When a N atom occupying an O lattice site in rutile GeO2 (P42/mnm, No. 136) (q = -1, C2v) is calculated with RPBE at r²SCAN's lattice, the interatomic distance d_N–Ge from the defect N, averaged over 3 adjacent Ge atoms is 1.816 Å.